Simulation summary

| compound | space group | theory | elastic Debye temperature [K] | measured |
|---|---|---|---|---|
| fcc cobalt metal | - | DFT-PBEsol | 535.7 | Debye temperature 410 K (cubic) |
| HfTaC₂ | P4/mmm | rev-vdW-DF2 | 581.7 | - |
| InAlB2N4 | Pm | DFT-PBE | 622.9 | - |
| FeSi | Pm-3m | LAK | 654.1 | FeSi (B20, P213): Debye temperature 680 K (from elastic constants) |
| half-Heusler NiMnSb | F4̄3m | DFT-PBE | 328.7 | Debye temperature 312 K (bulk, from wave vector dependent scattering, inelastic neutron scattering) |
| B₂SbAs | P4̄m2 | DFT-r2SCAN | 566.8 | - |
| GaB4P5 | Cm | PET-OMAD-S (machine-learned potential) | 763.4 | - |
| ordered Sn₀.₁₂₅Si₀.₈₇₅C | Cm | MACE-MPA-0+D3(BJ) (machine-learned potential) | 898.4 | - |
| Ga5AlAs6 | P3m1 | DFT-PBEsol | 336.4 | - |
| ordered ZnSe₀.₇₅Te₀.₂₅ | Pmm2 | DFT-PBEsol | 259.0 | - |
| wurtzite AlP | P63mc | WC | 525.5 | AlP (F-43m): Debye temperature 687 K (300 K) |
| Ga₃PAs₂ | P3m1 | DFT-PBEsol | 361.3 | - |
| CuNbO3 | R-3c | DFT-PBEsol | 400.9 | - |
| VNiP | F-43m | DFT-PBEsol | 363.8 | - |
| Os (osmium) | P6₃/mmc | DFT-PBE | 475.6 | Debye temperature 500 K (low-temperature value) |
| ordered Sn₀.₁₈₇₅Si₀.₃₁₂₅Ge₀.₅ | Pmm2 | PET-MAD-S 1.6 (machine-learned potential) | 328.9 | - |
| BeCd3S2Se2 | P3m1 | DFT-PBEsol | 222.2 | - |
| In4P2AsSb | Amm2 | PET-OMat-S (machine-learned potential) | 241.5 | - |
| ZrAs (zirconium monoarsenide) | Fm3̄m | PET-OMat-S (machine-learned potential) | 312.2 | - |
| InGaPSb | Pmm2 | DFT (LDA) | 274.1 | - |
| Sr₃SeTe₂ | P6̄m2 | DFT-PBEsol | 214.8 | - |
| InAlSb2 | P-4m2 | DFT (LDA) | 235.4 | - |
| CuBiO₂ | P4mm | PBE+D3(BJ) | 215.6 | - |
| CaMg₂N₂ (calcium magnesium nitride) | P3̄m1 | r2SCAN+D4 | 741.2 | - |